Calculated properties

MgAgZn2 (I-4m2), (100) surface, 8.2 Å film / r²SCAN / work function 3.97 eV
PdAu4In (C2/m), (100) surface plane, t_film = 17.4 Å / GGA-PBEsol / work function 5.02 eV
TaCuZn2 (P4/mmm), (110) surface plane, t_film = 3.9 Å / HSE (remark: doubtful) / work function 4.13 eV
NiSbTe (P213), (001) surface plane, t_film = 12.5 Å / DFT-LDA / work function 4.79 eV
Pd2Au5Ag2, (001) film, about 8 Å thick (on the ordered crystal's own axes), with Zn for the outermost Au / HSE / work function 3.93 eV
Sc6IrAg5 (Cmmm), (010) surface plane, t_film = 14.3 Å / r²SCAN / work function 3.70 eV
Sr2Ni3 (Immm), (100) surface plane, t_film = 8.4 Å / BLYP / work function 1.36 eV
Y3NiAl3Ge2 (P-62m), (10-10) surface plane, t_film = 6.0 Å / optB86b-vdW / work function 3.50 eV
Y2TeSe (P4mm), (110) surface plane, t_film = 8.7 Å / LDA+SOC / work function 3.07 eV
Sc4PdIn3, (110)-oriented film, roughly 9 angstroms thick, using the ordered phase's crystallographic axes, outermost indium atoms replaced by aluminum / r²SCAN / work function 3.68 eV
TaCo (P63/mmc), (10-10) surface plane, t_film = 12.9 Å / GGA-PBEsol / work function 4.51 eV
Ti3Ni2Si4 (C2/m), (001) surface plane, t_film = 13.6 Å / r²SCAN / work function 3.85 eV
ScAuGa (P63/mmc), (11-20) surface, 8.8 Å film / GGA-PBEsol / work function 4.46 eV
ScZr5Rh6 (Cmmm), (010) surface plane, t_film = 20.7 Å / mBEEF / work function 3.95 eV
Hf3Ti2Se8Te2 (Cm), sheet, 1 layer / r²SCAN / work function 5.21 eV
MoCoNi2, (001)-oriented film, t_film ≈ 8 Å, surface ∥ parent {0001}_hex, Ir replacing the outermost Co / HSE / work function 5.30 eV